DFT results

WMoTeSe<sub>3</sub> [No. 1] / LDA (remark: doubtful: it includes the strain energy of another functional's geometry) / formation energy -0.53 eV/atom
CrSbO<sub>4</sub> [No. 63] / PBE (remark: not the ground state; doubtful: it includes the strain energy of another functional's geometry) / formation energy -1.22 eV/atom
Ba<sub>3</sub>SnTi<sub>2</sub>O<sub>9</sub> (barium tin titanium oxide) [No. 35] / SevenNet-0+D3(BJ) (machine-learned potential) / formation energy -2.94 eV/atom
Ir2TlSn2 [P-3m1] / TPSS (remark: doubtful: it includes the strain energy of another functional's geometry) / formation energy -0.01 eV/atom